Q: What does DFT (r2SCAN) give for nitrogen impurity at the CSL Σ5 (210)[001] symmetric tilt boundary in fcc iridium (one solute atom per 0.83 nm²) (remark: not checked against measurements; the fracture surfaces are metastable)?
A: The segregation energy of the interstitial solute to the free surface, referenced to an interstitial site in bulk Ir, most favourable site on either fracture surface (negative favours segregation) is -3.41 eV.

Q: What does DFT (r2SCAN) give for N at the coincidence interface of Ir(111) with Ti-terminated TiN(111) (one solute atom per 1.02 nm², matched at 16:13 surface cells, rotated by 13.9°, TiN strained by 0.8% and 0.8%) (remark: not checked against measurements; an idealized interface, with no sites tried inside the TiN; the conductor would break within itself first)?
A: The surface segregation energy of an interstitial solute from bulk Ir onto the TiN fracture surface (< 0 when bound) is -5.48 eV.